1. CuCdI3 (P-3m1): HSE06 theoretical E$_g$ (direct) 1.58 eV
2. orthorhombic Gd$_4$Ni$_4$Si$_7$ (Cmcm, No. 63): r²SCAN formation enthalpy -0.83 eV atom⁻¹
3. orthorhombic FeMoO(PO4) (Imma, no. 74): a test of r²SCAN+U's magnetic order (no splitting calculated) average altermagnetic splitting ⟨ΔE⟩ from HSE06 0.000 eV
4. orthorhombic Na$_3$Al$_2$Sn$_2$Bi (Cmcm, No. 63): r²SCAN+rVV10 formation enthalpy -0.18 eV atom⁻¹